[r2SCAN + Landauer transport] bcc W(110) / Si-terminated fluorite CoSi2(111) junction, listed from the bottom up, matched at 12:7 surface cells, strained by up to 1.4%, each crystal's close-packed rows turned from the last one's by 24° (remark: this method missed its lab check on sharp joins of pure metals; an idealized interface): specific resistance = 2.31 fΩ m², mean electron reflection probability (incident from the lower W) = 64.8 %, mean electron reflection probability (incident from the upper CoSi2) = 65.6 %, Landauer conductance per area = 0.2823 ×10¹⁵ S/m²
[PBEsol+SOC + Landauer transport] the CsCl-type RuAl(110) / C11b WSi2(110) junction, listed from the bottom up, matched at 11:8 surface cells, strained by up to 2.1%, each crystal's close-packed rows turned from the last one's by 13° (remark: the same calculation in r2SCAN missed its lab check on sharp joins of pure metals; an idealized interface; sensitive to the cell, as the crystal has few channels): specific resistance = 9.87 fΩ m², mean electron reflection probability (incident from the lower RuAl) = 94.6 %, mean electron reflection probability (incident from the upper WSi2) = 44.7 %, Landauer conductance per area = 0.07057 ×10¹⁵ S/m²
[PBEsol + Landauer transport] hcp Ru(0001) / D022 Al3Ta(112) junction, listed from the bottom up, matched at 13:3 surface cells, strained by up to 2%, each crystal's close-packed rows turned from the last one's by 21° (remark: the same calculation in r2SCAN missed its lab check on sharp joins of pure metals; an idealized interface; sensitive to the cell, as the crystal has few channels): specific resistance = 6.56 fΩ m², mean electron reflection probability (incident from the lower Ru) = 94.4 %, mean electron reflection probability (incident from the upper Al3Ta) = 29.3 %, Landauer conductance per area = 0.09430 ×10¹⁵ S/m²
[PBEsol + Landauer transport] Σ15 (5-12)[11-2] symmetric tilt grain boundary in CsCl-type NiAl (remark: the same calculation in r2SCAN missed its lab check on pure metals' clean boundaries): specific resistance = 0.531 fΩ m², mean electron reflection probability = 35.1 %, Landauer conductance per area = 0.6606 ×10¹⁵ S/m²
[LAK + Landauer transport] fcc Cu(111) leads across roughly 10 Å of liquid-quenched TiN, the lowest in energy of 3 small samples, listed from the bottom up, close-packed rows parallel, the two leads aligned (remark: the same calculation in r2SCAN missed its lab check on sharp joins of pure metals; a learned potential made the glass): specific resistance = 4.62 fΩ m², mean electron reflection probability = 83.7 %, Landauer conductance per area = 0.1814 ×10¹⁵ S/m²
[r2SCAN + Landauer transport] CSL Σ=3 asymmetric tilt boundary in fcc Cu, with (77-5) of one grain facing (-1 -1 11) of the other and a common [1-10] tilt axis (remark: this method missed its lab check; may depend on the cell's size): specific resistance = 0.121 fΩ m², mean electron reflection probability = 11.9 %, Landauer conductance per area = 0.9853 ×10¹⁵ S/m²
[PBEsol + Landauer transport] B20 CoSi(001) / about 10 Å of melt-quenched TiN / B20 CoSi(001) junction, the lowest in energy of 3 small samples, listed from the bottom up, close-packed rows parallel (remark: the same calculation in r2SCAN missed its lab check on sharp joins of pure metals; a learned potential made the glass; the film is partly ordered; sensitive to the cell, as the crystal has few channels; its magnetic state is unsure): specific resistance = 56.3 fΩ m², mean electron reflection probability = 80.8 %, Landauer conductance per area = 0.01435 ×10¹⁵ S/m²
[PBEsol + Landauer transport] Ir/Ir via interface, fcc (001) on both sides, with 6.8 F atoms/nm² at the interface, listed from the bottom up, close-packed rows parallel (remark: the same calculation in r2SCAN missed its lab check on sharp joins of pure metals; an idealized interface; a lower structure may exist): specific resistance = 0.581 fΩ m², mean electron reflection probability = 54.2 %, Landauer conductance per area = 0.9330 ×10¹⁵ S/m²
[LAK + Landauer transport] asymmetric 71° grain boundary (1 0 1)/(-4 3 -5) in D022 Al3Ti (remark: the same calculation in r2SCAN missed its lab check on pure metals' clean boundaries): specific resistance = 2.70 fΩ m², mean electron reflection probability (incident from the (1 0 1) grain) = 59.9 %, mean electron reflection probability (incident from the (-4 3 -5) grain) = 57.7 %, Landauer conductance per area = 0.2176 ×10¹⁵ S/m²
[LAK + Landauer transport] Σ11 (113)[1-10] symmetric tilt grain boundary in bcc Ta (remark: the same calculation in r2SCAN missed its lab check): specific resistance = 0.843 fΩ m², mean electron reflection probability = 58.4 %, Landauer conductance per area = 0.6918 ×10¹⁵ S/m²
[LAK + Landauer transport] Rh(111) / Ir(111) heterojunction, both fcc, the lowest in energy of 3 small samples, listed from the bottom up, strained by up to 0.6%, close-packed rows parallel, with about 50% of the atoms exchanged at random between the two interfacial planes (remark: the same calculation in r2SCAN missed its lab check on sharp joins of pure metals; the mixing is imposed, and needn't be stable): specific resistance = 0.0905 fΩ m², mean electron reflection probability (incident from the lower Rh) = 22.6 %, mean electron reflection probability (incident from the upper Ir) = 8.58 %, Landauer conductance per area = 1.719 ×10¹⁵ S/m²
[LAK + Landauer transport] bcc Mo(110)/N-terminated rocksalt TaN(111)/bcc Mo(110) heterostructure with a TaN thickness of 7 atomic planes, listed from the bottom up, matched at 6:5:6 surface cells, strained by up to 0.9%, each crystal's close-packed rows turned from the last one's by 19° then 19° (remark: the same calculation in r2SCAN missed its lab check on sharp joins of pure metals; an idealized interface): specific resistance = 3.45 fΩ m², mean electron reflection probability = 79.3 %, Landauer conductance per area = 0.2297 ×10¹⁵ S/m²
[PBEsol + Landauer transport] Σ51 (117)[1-10] symmetric tilt grain boundary in rock-salt TiC (remark: the same calculation in r2SCAN missed its lab check on pure metals' clean boundaries): specific resistance = 12.6 fΩ m², mean electron reflection probability = 79.6 %, Landauer conductance per area = 0.06299 ×10¹⁵ S/m²
[PBEsol + Landauer transport] asymmetric 105° grain boundary (-1 -7 0)/(0 0 1) in C49 ZrSi2 (remark: the same calculation in r2SCAN missed its lab check on pure metals' clean boundaries; may not be converged): specific resistance = 4.16 fΩ m², mean electron reflection probability (incident from the (-1 -7 0) grain) = 48.8 %, mean electron reflection probability (incident from the (0 0 1) grain) = 64.4 %, Landauer conductance per area = 0.1360 ×10¹⁵ S/m²
[LAK + Landauer transport] (102)[010] symmetric tilt grain boundary in θ-CuAl2 (remark: the same calculation in r2SCAN missed its lab check on pure metals' clean boundaries; may include another fault beside the boundary): specific resistance = 0.848 fΩ m², mean electron reflection probability = 46.3 %, Landauer conductance per area = 0.5460 ×10¹⁵ S/m²
[r2SCAN + Landauer transport] fault with a displacement of approximately [0.62 -0.62 0.62] that started as the 1/2[1 -1 1] antiphase boundary on the (1 2 1) plane of CsCl-type OsAl (remark: this method missed its lab check on pure metals' clean boundaries; it slid to another displacement vector as it relaxed): specific resistance = 1.33 fΩ m², mean electron reflection probability = 64.6 %, Landauer conductance per area = 0.4847 ×10¹⁵ S/m²
[LAK + Landauer transport] substitutional Al on the Ru site at the 52.2° Σ75 (3 -4 0)/(2 -11 10) asymmetric grain boundary in CsCl-type RuAl, lowest arrangement found, 1.5 antisite atoms per nm² (remark: the same calculation in r2SCAN missed its lab check on pure metals' clean boundaries): specific resistance = 1.63 fΩ m², mean electron reflection probability (incident from the (3 -4 0) grain) = 68.8 %, mean electron reflection probability (incident from the (2 -11 10) grain) = 69.0 %, Landauer conductance per area = 0.4221 ×10¹⁵ S/m²
[LAK + Landauer transport] symmetric tilt boundary on the (50-51) plane of hcp ruthenium, rotation axis [1-210] (remark: the same calculation in r2SCAN missed its lab check): specific resistance = 0.508 fΩ m², mean electron reflection probability = 42.2 %, Landauer conductance per area = 0.8300 ×10¹⁵ S/m²
[r2SCAN + Landauer transport] the asymmetric 12.7° tilt grain boundary about [110], (-6 6 7)/(-7 7 5) in bcc Mo (remark: this method missed its lab check): specific resistance = 0.511 fΩ m², mean electron reflection probability (incident from the (-6 6 7) grain) = 37.9 %, mean electron reflection probability (incident from the (-7 7 5) grain) = 38.5 %, Landauer conductance per area = 0.7475 ×10¹⁵ S/m²
[r2SCAN + Landauer transport] [010]-tilt symmetric (104) grain boundary in WSi2 (C11b structure) (remark: this method missed its lab check on pure metals' clean boundaries; sensitive to the cell, as the crystal has few channels; may not be converged): specific resistance = 10.4 fΩ m², mean electron reflection probability = 61.7 %, Landauer conductance per area = 0.05958 ×10¹⁵ S/m²
[PBEsol + Landauer transport] Σ9(221) boundary between two fcc Au grains tilted symmetrically about [1-10] (remark: the same calculation in r2SCAN missed its lab check): specific resistance = 0.357 fΩ m², mean electron reflection probability = 23.7 %, Landauer conductance per area = 0.6644 ×10¹⁵ S/m²
[PBEsol+SOC + Landauer transport] symmetric tilt boundary on the (10-14) plane of hcp hafnium, rotation axis [1-210] (remark: the same calculation in r2SCAN missed its lab check): specific resistance = 2.84 fΩ m², mean electron reflection probability = 62.0 %, Landauer conductance per area = 0.2187 ×10¹⁵ S/m²
[LAK + Landauer transport] the CsCl-type RhAl(110) / 7 atomic planes of Ta-terminated rock-salt TaN(111) / CsCl-type RhAl(110) junction, listed from the bottom up, matched at 8:12:8 surface cells, strained by up to 2.9%, each crystal's close-packed rows turned from the last one's by 7° then 7° (remark: the same calculation in r2SCAN missed its lab check on sharp joins of pure metals; an idealized interface; a layer is distorted or partly rebuilt): specific resistance = 11.5 fΩ m², mean electron reflection probability = 81.6 %, Landauer conductance per area = 0.07098 ×10¹⁵ S/m²
[PBEsol+SOC + Landauer transport] the fcc Ag(111) / fcc Ir(111) junction, listed from the bottom up, matched at 12:13 surface cells, strained by up to 1.3%, each crystal's close-packed rows turned from the last one's by 16° (remark: the same calculation in r2SCAN missed its lab check; an idealized interface): specific resistance = 0.707 fΩ m², mean electron reflection probability (incident from the lower Ag) = 25.6 %, mean electron reflection probability (incident from the upper Ir) = 64.1 %, Landauer conductance per area = 0.6352 ×10¹⁵ S/m²